Computed values

tetragonal In6AlSb7 (I-4m2, tetragonal), neutral antimony-site vacancy (VSb) (site 1 of 4), relative to the pure elements, supercell of 28 atoms by HSE06 (remark: doubtful: it includes the strain energy of another functional's geometry) => defect formation energy 2.45 eV
hexagonal Fe3PbGe2 (P6/mmm, hexagonal) by PBEsol+SOC => net moment 0.58 μB/atom
orthorhombic Cd2ZnS2Te (Imm2, orthorhombic) by Stillinger-Weber (force field) => volume 25.9 Å³/atom
orthorhombic Rb2CdSn (Cmcm, orthorhombic) by LAK (remark: doubtful: it includes the strain energy of another functional's geometry) => energy of formation -0.27 eV/atom